Calculated properties

TASK on r2SCAN geometries gives substitutionally Ce-doped Zn₂SnO₄ (P₄₁₂₂) (6.25% of Zn sites, 1.5×10²¹ cm⁻³) (charge-neutral periodic doping, site bonded to 4 oxygen atoms, cell fixed to the undoped r2SCAN lattice, dopant site symmetry 2, no spin-orbit interaction) (remark: the same calculation in HSE06 missed its lab check) a computed change in the band gap on doping (between the host-like band edges) of 0.110 eV.

r²SCAN gives cubic Co (cobalt) (Fm3̄m) (sheared along [11̄0] on (111), cell otherwise free to relax) (remark: not checked against measurements) an engineering shear strain at the peak stress of 10.5 %.

r²SCAN predicts that an isolated 0.57 nm thick (001) slab of tetragonal TaP (tantalum phosphide) (I4₁md) (asymmetric slab of 4 atomic layers, ordered H adlayer (9 atoms/nm²) on the Ta-terminated top surface) (remark: the relaxation wasn't fully converged; magnetic here, unlike the bulk, perhaps spuriously; functionals differ widely on its moments) has a density of states at the Fermi level (per atom of the conductor) of 0.349 states/(eV atom).

r2SCAN+rVV10 gives monoclinic (P21/c) Hf0.5Zr0.5O2 with Al on 6.25% of the cation sites and Cl on 3.12% of the anion sites (stress-free, one quasi-random Hf15Zr15Al2O62Cl2 cell) (remark: not checked against measurements) a Hill bulk modulus of 215 GPa and a Hill shear modulus of 78 GPa.